Computed values

According to r2SCAN+rVV10, Gd<sub>2</sub>GeI<sub>2</sub> (space group P-3m1, no. 164) (T/K = 600) has a cutoff frequency for 50% of the phonon heat transport of 42 1/cm and a cutoff frequency for 90% of the phonon heat transport of 98 1/cm.

According to r2SCAN+U, double perovskite UMnSr<sub>2</sub>O<sub>6</sub> (T/K = 300) has a cutoff frequency for 50% of the phonon heat transport of 52 1/cm and a cutoff frequency for 90% of the phonon heat transport of 367 1/cm.

According to r2SCAN+U, BiMnO<sub>5</sub>P (space group P-1, no. 2) (T/K = 300) has a cutoff frequency for 50% of the phonon heat transport of 38 1/cm and a cutoff frequency for 90% of the phonon heat transport of 157 1/cm.

At the DFT-r2SCAN level, Ga<sub>5</sub>AgS<sub>8</sub> (space group P-42m, no. 111) (T/K = 300) shows a cutoff frequency for 50% of the phonon heat transport of 59 1/cm and a cutoff frequency for 90% of the phonon heat transport of 117 1/cm.

At the DFT-r2SCAN level, WCa<sub>2</sub>SrO<sub>6</sub> (space group R3, no. 146) (T/K = 300) shows a cutoff frequency for 50% of the phonon heat transport of 53 1/cm and a cutoff frequency for 90% of the phonon heat transport of 126 1/cm.

At the DFT-r2SCAN level, Ca<sub>10</sub>As<sub>6</sub>O<sub>24</sub>Se (space group P-3, no. 147) (T/K = 300) shows a cutoff frequency for 50% of the phonon heat transport of 58 1/cm and a cutoff frequency for 90% of the phonon heat transport of 194 1/cm.

At the DFT-r2SCAN level, YBi2InO6 (space group P21/c) (at 600 K) shows a cutoff frequency for 50% of the phonon heat transport of 48 1/cm and a cutoff frequency for 90% of the phonon heat transport of 191 1/cm.

According to DFT-r2SCAN, Sn<sub>2</sub>PtFeNb<sub>2</sub> (space group I-42d, no. 122) (T/K = 300) has a cutoff frequency for 50% of the phonon heat transport of 55 1/cm and a cutoff frequency for 90% of the phonon heat transport of 159 1/cm.

According to r2SCAN+rVV10, WV<sub>3</sub>Se<sub>8</sub> (space group Cm, no. 8) (T/K = 300) has a cutoff frequency for 50% of the phonon heat transport of 58 1/cm and a cutoff frequency for 90% of the phonon heat transport of 103 1/cm.

According to r2SCAN+rVV10, Ga<sub>2</sub>BaSe<sub>4</sub> (space group Cccm, no. 66) (T/K = 300) has a cutoff frequency for 50% of the phonon heat transport of 36 1/cm and a cutoff frequency for 90% of the phonon heat transport of 115 1/cm.

At the r2SCAN+U level, Cr<sub>2</sub>InMnO<sub>6</sub> (space group P1, no. 1) (T/K = 300) shows a cutoff frequency for 50% of the phonon heat transport of 70 1/cm and a cutoff frequency for 90% of the phonon heat transport of 208 1/cm.

At the DFT-r2SCAN level, Li<sub>2</sub>ZrN<sub>2</sub> (lithium zirconium nitride) (space group P-3m1, no. 164) (T/K = 300) shows a cutoff frequency for 50% of the phonon heat transport of 106 1/cm and a cutoff frequency for 90% of the phonon heat transport of 318 1/cm.

At the DFT-r2SCAN level, LaAgMo2O8 (space group I-4) (at 300 K) shows a cutoff frequency for 50% of the phonon heat transport of 47 1/cm and a cutoff frequency for 90% of the phonon heat transport of 302 1/cm.

At the r2SCAN+rVV10 level, ZnSnSbP (space group I212121) (at 300 K) shows a cutoff frequency for 50% of the phonon heat transport of 41 1/cm and a cutoff frequency for 90% of the phonon heat transport of 76 1/cm.

According to r2SCAN+rVV10, Au3TaTe4 (space group P-43m) (at 300 K) has a cutoff frequency for 50% of the phonon heat transport of 16 1/cm and a cutoff frequency for 90% of the phonon heat transport of 32 1/cm.

At the DFT-r2SCAN level, KNiIO<sub>6</sub> (potassium nickel(IV) periodate) (space group P312, no. 149) (T/K = 600) shows a cutoff frequency for 50% of the phonon heat transport of 86 1/cm and a cutoff frequency for 90% of the phonon heat transport of 318 1/cm.

At the r2SCAN+rVV10 level, BaSnOTe (space group Pnma) (at 300 K) shows a cutoff frequency for 50% of the phonon heat transport of 34 1/cm and a cutoff frequency for 90% of the phonon heat transport of 93 1/cm.

According to r2SCAN+rVV10, GaRbSbH (space group P3m1, no. 156) (T/K = 300) has a cutoff frequency for 50% of the phonon heat transport of 51 1/cm and a cutoff frequency for 90% of the phonon heat transport of 91 1/cm.

At the r2SCAN+rVV10 level, MgCaBaAsP (space group Cmc2<sub>1</sub>, no. 36) (T/K = 600) shows a cutoff frequency for 50% of the phonon heat transport of 46 1/cm and a cutoff frequency for 90% of the phonon heat transport of 160 1/cm.

According to r2SCAN+U, perovskite YTiO3 (space group Pnma) (at 300 K) has a cutoff frequency for 50% of the phonon heat transport of 75 1/cm and a cutoff frequency for 90% of the phonon heat transport of 286 1/cm.

According to r2SCAN+rVV10, MoCr<sub>3</sub>Se<sub>8</sub> (space group Pm, no. 6) (T/K = 600) has a cutoff frequency for 50% of the phonon heat transport of 64 1/cm and a cutoff frequency for 90% of the phonon heat transport of 111 1/cm.

At the DFT-r2SCAN level, ScPdZnO<sub>4</sub> (space group C2/c, no. 15) (T/K = 600) shows a cutoff frequency for 50% of the phonon heat transport of 62 1/cm and a cutoff frequency for 90% of the phonon heat transport of 164 1/cm.

At the DFT-r2SCAN level, CsNaHfO3 (space group Cmcm) (at 300 K) shows a cutoff frequency for 50% of the phonon heat transport of 46 1/cm and a cutoff frequency for 90% of the phonon heat transport of 389 1/cm.

At the DFT-r2SCAN level, Sr<sub>5</sub>Ge<sub>2</sub>N<sub>6</sub> (space group C2/c, no. 15) (T/K = 300) shows a cutoff frequency for 50% of the phonon heat transport of 97 1/cm and a cutoff frequency for 90% of the phonon heat transport of 407 1/cm.

At the DFT-r2SCAN level, Rb2Hf3OF12 (space group R-3m) (at 300 K) shows a cutoff frequency for 50% of the phonon heat transport of 49 1/cm and a cutoff frequency for 90% of the phonon heat transport of 142 1/cm.

According to DFT-r2SCAN, Ru<sub>2</sub>Ba<sub>5</sub>O<sub>9</sub>Cl<sub>2</sub> (space group P6<sub>3</sub>/mmc, no. 194) (T/K = 300) has a cutoff frequency for 50% of the phonon heat transport of 44 1/cm and a cutoff frequency for 90% of the phonon heat transport of 340 1/cm.

At the r2SCAN+rVV10 level, 1T-zirconium(IV) selenide (T/K = 600) shows a cutoff frequency for 50% of the phonon heat transport of 47 1/cm and a cutoff frequency for 90% of the phonon heat transport of 126 1/cm.

According to DFT-r2SCAN, CaWO4 (space group I41/a) (at 600 K) has a cutoff frequency for 50% of the phonon heat transport of 60 1/cm and a cutoff frequency for 90% of the phonon heat transport of 331 1/cm.

According to DFT-r2SCAN, BaAlGeH (space group P3m1) (at 600 K) has a cutoff frequency for 50% of the phonon heat transport of 63 1/cm and a cutoff frequency for 90% of the phonon heat transport of 129 1/cm.

At the DFT-r2SCAN level, double perovskite OsNd<sub>2</sub>LiO<sub>6</sub> (T/K = 300) shows a cutoff frequency for 50% of the phonon heat transport of 52 1/cm and a cutoff frequency for 90% of the phonon heat transport of 125 1/cm.

According to DFT-r2SCAN, CrMg<sub>2</sub>N<sub>3</sub> (space group Cmc2<sub>1</sub>, no. 36) (T/K = 300) has a cutoff frequency for 50% of the phonon heat transport of 99 1/cm and a cutoff frequency for 90% of the phonon heat transport of 241 1/cm.

According to DFT-r2SCAN, V<sub>4</sub>Y<sub>3</sub>GdO<sub>16</sub> (space group C222, no. 21) (T/K = 600) has a cutoff frequency for 50% of the phonon heat transport of 70 1/cm and a cutoff frequency for 90% of the phonon heat transport of 305 1/cm.